Computed values

beta-Si3N4, Zn_Si, charge -1, spin 1/2, about Cs symmetry, nucleus: N with 2 Si at 1.74 Å and 1 Zn at 1.99 Å, with the most spin
functional: r2SCAN on HSE06 geometries
quadrupolar coupling constant CQ for nitrogen-14: 4.04 MHz
net spin within the atom's Voronoi cell: 0.685 electrons